DFT results

a-InGaZnO4 model prepared by cooling at 3 K/ps, Ga atom (bonded to 4 O; 3.44 Å from the defect) at an O vacancy (charge 0; the missing O was bonded to 1 Ga and 3 Zn; nearest metals Ga at 1.6 Å, Zn at 1.8 Å, Zn at 1.8 Å, Zn at 3.1 Å and Ga at 3.4 Å) by HSE06 on r2SCAN geometries (remark: such values missed their lab check; a learned potential made the glass) → ⁷¹Ga C_Q 34.5 MHz